According to Boltzmann equation in r2SCAN+rVV10, BiInSnGeTe6 (space group P-3) (temperature: 300) has a Tr(κ$_{L}$)/3 at 300 K from DFT (r2SCAN) and the Boltzmann transport equation of 1.43 W m-1 K-1, a lowest principal lattice thermal conductivity at 300 K from the phonon Boltzmann equation with r2SCAN force constants of 0.61 W m-1 K-1, a κ$_{L}$ anisotropy (max/min) at 300 K from the r²SCAN phonon BTE of 3.00, an average frequency-normalised phonon linewidth at 300 K (Boltzmann transport, r2SCAN) of 2.52 % and a relative coherence contribution to the lattice thermal conductivity at 300 K (BTE, r2SCAN) of 7.78 %.
According to r2SCAN, with independent particles, the lithium scandium selenide LiSc$_{3}$Se$_{4}$ (space group I4/mmm) has a film extinction coefficient at 248 nm of 1.62 and a thin-film refractive index (n) at λ = 248 nm of 2.42.
At the DFT-r2SCAN level, Tl$_{2}$CuZnScTe$_{4}$ (space group R3m) shows a volumetric mass density of 6.72 g/cm3, an energy above the lowest-energy combination of other phases of 37 meV atom⁻¹ and an atomization energy per atom of 3.16 eV atom⁻¹.
According to DFT-r2SCAN, the (100) face of spinel ZnCo$_{2}$O$_{4}$ (spin polarization neglected) has a surface energy of 2.0 J/m^2.
At the DFT-r2SCAN level, the indium tin sulfide In$_{2}$SnS$_{4}$ (space group Fd$\bar{3}$m) shows an average volume per atom of 26 Å3/atom.
According to r2SCAN, for the best-conducting or the mean polarisation, the Na-Pt-In compound Na$_{2}$PtIn (space group F$\bar{4}$3m) (remark: above a zero of ε1 at 3.42 eV that is too damped to count) has a lowest plasmon excitation energy (polarization-averaged or polarized along the best-conducting direction) of 6.03 eV.
At the r2SCANh level, the zinc titanium oxide ZnTiO$_{3}$ (space group P2$_{1}$/c) shows a static k value of 34. In the lab, ZnTiO3 (R-3) shows a static permittivity of 21 (ceramic, microwave frequency).
According to DFT-r2SCAN, Be4Si2C5 (space group P-3m1) has a formation energy from the elements of 0.1 eV atom⁻¹.
According to r2SCAN+rVV10, ZrSe$_{2}$S (space group P2$_{1}$/m) has a total magnetic moment per atom of 0.0 μB per atom.
According to DFT-r2SCAN, BaMgCdBiSb (space group P2/m) has a shear modulus of 23 GPa and a modulus of elasticity of 57 GPa.
According to DFT-r2SCAN, AgGeTaO$_{5}$ (space group C2/c) has an average volume per atom of 13 Å3/atom.
According to r2SCAN, at 300 K with vibrations, Ni$_{4}$SiB (space group Pnma) has a mean atomic volume at T = 300 K (r²SCAN, lattice vibrations included) of 9.83 Å3/atom.
At the DFT-r2SCAN level, Sc$_{4}$MgB$_{4}$ON$_{2}$ (space group P3m1) shows an incompressibility of 187 GPa.
At the DFT-r2SCAN level, CaLaY2 (space group R-3m) shows a formation energy from the elements of 0.1 eV atom⁻¹.
According to DFT-r2SCAN, the cesium mercury gallium telluride CsHgGaTe$_{3}$ (space group C2/c) has a formation energy from the elements of -0.7 eV atom⁻¹.
At the r2SCAN+rVV10, from the optical spectrum level, Li7MgCu4Ge4 (space group P-43m) shows a plasma frequency of the Drude term of 6.11 eV.